Simulation summary

formula	system	functional	Si-Si Wiberg bond order (bond to the leaving group)	intrinsic atomic orbital charge on the central Si [e]	intrinsic atomic orbital charge on the leaving Si [e]
second transition state in the aqueous cleavage of the Si-Si bond of SiH(OH)2-SiH3 (a cluster model of silicon) by HF2⁻	3 further explicit waters, etchant at 1 mol/L, associative path; at this point: Si-Si breaks	ωB97M-V/SMD//B3LYP-D4	0.24	1.64	-0.27